Computed values

According to r²SCAN+rVV10, SnEt4 adsorbed on bare Cu(111) (coverage 0.67 per nm², intact) has a shortest adsorbate–surface H–Cu distance of 2.31 Å and a largest adsorption-induced change in C-H bond length of 0.010 Å.